DFT results

According to r2SCAN with HSE06 band edges, W on Sb's site in Ba4Sb6O19 (space group I23) (in the growth that favours it most) (remark: further charges may be stable) has a formation energy with Fermi level at valence band top (charge +1) of -0.41 eV.
According to r2SCAN+rVV10 with dielectric-dependent hybrid r2SCAN band edges, F-43m CuBr(100) on I-42d ZnSnP2(100), fit 2 (remark: not checked against measurements) has a valence offset (film less substrate) of -0.12 eV.